Computed values

| Crystal | Symmetry | System | Method | Result |
|---|---|---|---|---|
| orthorhombic InGaAs<sub>2</sub> | Amm2 | - | PBE | mean atomic volume 26.6 A^3/atom |
| tetragonal SnSi<sub>3</sub> | P-4m2 | As dopant on a Sn site, 1-in-8 replacement | r2SCAN | lattice constant a 4.002 Å; lattice constant c 5.740 Å; doped-site bond distance d<sub>avg</sub>, averaged over the 4 nearest neighbours 2.447 Å; change in cell volume per atom -1.722 % |